DFT results

Calculations on the initial uptake of HfCl4 after the inhibitor pyridine (100 Pa; a full layer wherever it stays) on bare Cu(111) versus amorphous Al2O3 with 7.2 OH per nm² (precursor at 10 Pa) with transition-state theory on rev-vdW-DF2//r²SCAN+rVV10 (no better than guessing on published processes) (remark: this method missed its lab check on sticking probabilities; first steps on ideal surfaces, not a film's selectivity; one patch of a glass that a learned potential made; the limits are for a further step that takes 1 s or no time; the slab has a lower form; this approach missed its lab check on selectivity; uptake on Al2O3 may be too high; uptake on Cu(111) is rough) yield a minimum log10 ratio of the uptake rate on Cu(111) to that on Al2O3 at 150 °C of -8.8, a minimum log10 ratio of the uptake rate on Cu(111) to that on Al2O3 at 250 °C of -10.2, a minimum log10 ratio of the uptake rate on Cu(111) to that on Al2O3 at 350 °C of -11.1, a log10(uptake rate on Cu(111) / uptake rate on Al2O3) at 150 °C, upper limit of 0.0, a log10(uptake rate on Cu(111) / uptake rate on Al2O3) at 250 °C, upper limit of 0.0 and a log10(uptake rate on Cu(111) / uptake rate on Al2O3) at 350 °C, upper limit of -0.1.
Calculations on 3C-SiC (space group F-43m) doped with 3.0×10²¹ cm⁻³ Bi occupying 6.25% of the C sites (neutral dopants in a periodic supercell, lattice constants fixed at the undoped r2SCAN values, -43m site symmetry) with r2SCAN (remark: not checked against measurements) yield a mean bond distance between the bismuth atom and its first neighbours of 2.350 angstrom, a displacement of the Bi atom from its ideal lattice site of 0.00 angstrom and a ⟨dNN⟩ of the replaced atom in the pure host of 1.887 angstrom.
Calculations on a Ga atom (bonded to 4 O; 3.57 Å from the defect) at an O vacancy (charge +2; the missing O was bonded to 2 Ga and 1 Zn; nearest metals Zn at 1.6 Å, Ga at 2.4 Å, Ga at 2.7 Å, Zn at 3.5 Å and Ga at 3.5 Å) in a-In–Ga–Zn–O with cation ratio In:Ga:Zn = 2:3:1 with HSE06 on r²SCAN geometries (remark: such values missed their lab check; a learned potential made the glass; the sign means little, as η is near 1) yield a ⁷¹Ga NMR quadrupolar coupling parameter C_Q of -20.0 MHz.
Calculations on the Hf adatom defect in free-standing monolayer h-BN with dielectric-dependent range-separated hybrid r²SCAN (remark: the conduction band edge is a weakly bound state; a charge is only barely stable; such values missed their lab check) yield a (2+/+) level's depth below the conduction band minimum of 7.67 eV.
Calculations on the reaction CH3OH* → CH3* + OH* on Al/Sc-terminated Al3Sc(111) with rev-vdW-DF2 (remark: not checked against measurements) yield a reaction energy with each species adsorbed separately of -1.50 eV.
Calculations on gaseous Os(OH)3 (name: trihydroxoosmium) with ωB97M-V without VV10//ωB97X-D3(BJ) (remark: not checked against measurements) yield an isotropic static electronic polarizability of 8.32 Å3.
Calculations on interstitial H in amorphous In-Ga-Zn oxide (In:Ga:Zn = 2:2:1) (168-atom sample no. 2) with HSE06 (relaxed in HSE06) (remark: a learned potential made the glass; the activation energy is too high, to judge by measurements) yield a percolation threshold energy for long-range hopping above the most stable site, charge state +1 of 1.61 eV.
With transition-state theory on HSE06-D3(BJ)//r²SCAN+rVV10, we obtain for the etch step (*O)3Si(SH) + HF(g) → (*O)2SiF(SH) + *OH (HF breaking the Si-O back bond) on α-cristobalite SiO2(101) at a single-silanol coverage of 4.9 groups/nm² (cell area 1.63 nm²) (remark: r2SCAN+rVV10 missed its lab check on barriers) a log10 of the rate of passage through the TS in s⁻¹ per free site from the gas-phase reactant at 1 Torr and 25 °C of -12.8, a log10 of the rate of passage through the TS in s⁻¹ per free site from the gas-phase reactant at 1 Torr and 250 °C of -6.4, a log10 of the rate of passage through the TS in s⁻¹ per free site from the gas-phase reactant at 1 Torr and 600 °C of -3.0, a log₁₀[k(25 °C)/s⁻¹] for reaction from the adsorbed complex of -11.2, a log₁₀[k(250 °C)/s⁻¹] for reaction from the adsorbed complex of -1.3 and a log₁₀[k(600 °C)/s⁻¹] for reaction from the adsorbed complex of 3.9.
Calculations on an O atom (bonded to 2 Ga and 1 Zn; 3.04 Å from the defect) at interstitial H (charge -1; as H on metal; nearest metals Zn at 1.7 Å, Zn at 1.7 Å, In at 2.6 Å, Ga at 3.3 Å and Zn at 3.3 Å) in amorphous-phase InGaZnO4 with r2SCAN (remark: such values missed their lab check; a learned potential made the glass; usually not the lowest form at this charge) yield a ¹⁷O quadrupole coupling C_Q (eQV_zz/h) of 5.41 MHz and an EFG asymmetry parameter η of 0.28.
With B2GP-PLYP-D3(BJ)//ωB97X-D3(BJ), we obtain for the gas-phase ion-pair formation e⁻ + Zn(CF3)2 → Zn(CF3)⁺ + CF3⁻ + e⁻ (remark: not checked against measurements) an Eth (thermochemical, 0 K) of 9.53 eV.
Calculations on the gas-phase dissociation InHMeCl⁻ → InMeCl + H⁻ with ωB97M-V//ωB97X-D3(BJ) (remark: not checked against measurements) yield a ΔE of dissociation at 0 K of 3.09 eV.
With r²SCAN-D4/SMD//B3LYP-D4, we obtain for Si–N bond rupture upon HCl attack on the silicon nitride model compound Si(NHSiH3)2F-NHSiH3 in aqueous media (3 extra explicit H2O, [preassociated etchant] = 1 M, associative mechanism) (remark: this method missed its lab check) a ΔGRC relative to isolated reactants (T = 25 °C) of 23.7 kJ/mol, a first transition-state free energy referenced to the reactants at infinite separation (silicon–chlorine bond formation, 25 °C) of 41.7 kJ/mol, a Gibbs free energy change for forming the intermediate adduct from the separated reactants at 25 °C of 32.5 kJ/mol, a ΔG‡(TS2) with respect to the separated reactants for Si–N bond scission at 25 °C of 58.4 kJ/mol and a product-complex free energy at 25 °C, referenced to the free reactants of 6.9 kJ/mol.
With RPBE//r²SCAN+rVV10, we obtain for the reaction Hf* + 4 Cl* + C2H6(g) → Hf vacancy + HfCl3(C2H5)(g) + HCl(g) at a top Hf atom (originally bonded to 4 O and 3 Cl) on chlorinated (-111) facet of m-HfO2 carrying 9.2 Cl per square nanometre (1.31 nm² supercell) (remark: r2SCAN+rVV10 missed its lab check on which materials etch; includes the strain of a crowded layer; may include a rearrangement of the surface) an overall ΔE per removed atom of -0.33 eV.
Calculations on gaseous NbFCl2 (name: dichlorofluoroniobium) with ωB97X-D3(BJ) yield a distance between Nb and F of 1.847 angstrom, a center–ligand internuclear distance R(Nb–Cl) of 2.292 angstrom, a Cl-Nb-Cl bond angle of 111 °, a smallest angle subtended at niobium by its chlorine and fluorine neighbours of 124 ° and a widest Cl–Nb–F angle of 125 °.
With HSE06, we obtain for a P atom occupying a N lattice site in beta-Si3N4 (on N bonded to 3 Si at 1.74 Å on average, magnetization 1 μB per cell at charge +1 and 0 μB per cell at charge 0, not the lowest-energy form at charge +1) (remark: one charge is never the lowest (negative U); such values missed their lab check) a Franck–Condon shift dFC in charge state 0, from the geometry of charge state +1 of 1.10 eV.
With rev-vdW-DF2, we obtain for the H-transfer step from adsorbed CCHCCHCHO to the Ru(0001) surface, CCHCCHCHO* → CCHCCHCO* + H* (remark: this method missed its lab check) a reaction barrier measured from the adsorbed reactant of 0.17 eV.
With ωB97X-D3(BJ), we obtain for gaseous HNO3⁻ (doublet, much stretched, anion of: nitric acid) a zero-point energy of 0.570 eV, a lowest vibrational frequency in the harmonic approximation of 114 1/cm and a highest vibrational frequency in the harmonic approximation of 3842 1/cm.
Calculations on the Si(NH2)2F-NHSiH3 + H2O reaction in aqueous solution (H2PO4⁻-assisted Si–N cleavage, silicon nitride cluster model) (3 extra explicit H2O, [etchant] = 1 M, associative pathway) with PBE0-D3(BJ)/SMD//B3LYP-D4 (remark: this method missed its lab check; in ωB97M-V/SMD it lies below a neighboring minimum, so is no barrier from that side) yield a Gibbs free energy of the second transition state (H transfer) relative to the separated reactants at 25 °C of 11.3 kJ/mol, a free energy of the H-transfer transition state TS3 relative to the isolated reactants at 25 °C of -6.5 kJ/mol and a Gibbs energy of the sixth transition state relative to the separated reactants (H transfer, 25 °C) of -22.4 kJ/mol.
Calculations on titanium nitride (TiN) [Fm-3m] (under uniaxial tension along [210], all other stress components relaxed) with PBEsol (remark: the same calculation in r2SCAN missed its lab check; in r2SCAN an instability sets in before the peak) yield an ideal strength in tension (first peak of the true stress vs. strain curve) of 39.3 GPa.
Calculations on TiO2 (anatase) ((100) film at +1% biaxial strain, space group Imma, the ideal anatase cell's axes, single domain at 0 K and fixed strain) with LDA (remark: the same calculation in r2SCAN+rVV10 missed its lab check) yield a mean static dielectric constant ε0 of 46.8, a through-thickness static relative permittivity of 48.2, a static dielectric constant along a of 48.2, a b-axis static k value of 64.2 and a zero-frequency relative permittivity for E ∥ c of 28.1.
With r2SCAN, we obtain for the Σ41 (338)[1-10] symmetric tilt grain boundary in bcc Ta (remark: this method missed its lab check; may depend on the cell's size) a grain-boundary energy γGB of 1.167 J/m² and an excess volume divided by interface area, δV of 0.24 angstrom.
Calculations on IrF* on O-precovered Ir(211), 11.0 O nm⁻² (supercell area of 1.09 nm²) with optB88-vdW//rev-vdW-DF2 (remark: the same calculation in rev-vdW-DF2 missed its lab check on clean surfaces; the layer rearranges into a higher form than its reference, and a lower one may exist; the search may have missed a lower arrangement of the layer) yield a formation energy with Ir(s), HF(g) and H2(g) as reference states of 1.54 eV and a change in E_ads with respect to the pristine surface (positive = less strongly bound) of 1.85 eV.
With HISS, we obtain for a Ge dangling bond (backed by two Si and one Ge) with added H near the interface of SiO2 on relaxed Si0.5Ge0.5(001) (0.9 Å into the Si0.5Ge0.5 from interface 1) (remark: one site in one model; a lower structure may be missing; the same calculation in HSE06 missed its lab check) a H binding energy at fixed charge state q = 0 (free-atom reference, positive = bound) of 3.34 eV, a hydrogen binding energy referenced to the free atom (Fermi energy at the Si0.5Ge0.5 valence-band maximum, positive if favourable) of 3.34 eV, a H binding energy relative to the gas-phase atom (positive when bound, EF midway between the VBM and CBM of Si0.5Ge0.5) of 3.34 eV and a H binding energy Eb (free-atom reference, positive if bound, EF at the Si0.5Ge0.5 CBM) of 2.75 eV.
With r²SCAN+rVV10, we obtain for t-phase Hf0.5Zr0.5O2 (space group P42/nmc) with 9.38 cation% Ce (σ = 0, single SQS configuration, Zr15Hf14Ce3O64) (remark: not checked against measurements) an average high-frequency dielectric constant ε∞ of 5.16.